With GGA-PBEsol, we obtain for Bi substituting for S (site 2 of 3) in La3CuSiS7 [P63] (1 in 14) a substitution energy of 4.17 eV.